Simulation summary

Within DFT-HSE06, a neutral F vacancy in a sheet of YFBr2 (36-atom cell, from the pure elements) is found to have a formation enthalpy of 6.81 eV. Vac(Al)^{×} in LaMn2Al2C in P4/mmm, No. 123 (supercell of 24 atoms) was studied in r2SCAN+rVV10, where its DOS within ~0.4 eV of E_F equals 0.465 states/eV per atom, its DOS spin polarization near E_F equals 13.56 %, its total spin moment per cell equals 22.19 μB and its maximum spin magnetic moment on a single atom equals 3.046 μB. Within DFT-HSE06, Ga(Zn) (site 1 of 5) in CdZn5SSe5 in P3m1, No. 156 (1 of 15 replaced) (remark: doubtful: it includes the strain energy of another functional's geometry) is found to have a substitutional energy of 1.65 eV. Within MACE-MPA-0 (machine-learned potential), Hf8Ni4As3P in Cm, No. 8 is found to have a mean atomic volume of 16.9 Å³ per atom. N(i)^{×} in TaFePt14 in P4/mmm, No. 123 (supercell of 32 atoms) was studied in DFT-HSE06, where its total spin moment per cell equals 13.36 μB and its maximum spin magnetic moment on a single atom equals 3.849 μB. Within HISS, Hf(La) (site 4 of 4) in La4Au3Ag in Pm, No. 6 (1 of 16 replaced) is found to have a DOS within ~0.4 eV of E_F of 0.656 states/eV per atom. the CuAlGe(110) surface in F-43m, No. 216 (thickness t = 6.1 Å) was studied in DFT-PBEsol, where its surface energy γ equals 1.15 J/m². A sheet of gray As in R-3m (1 layer) was studied in HSEsol, where its ionization energy equals 5.94 eV.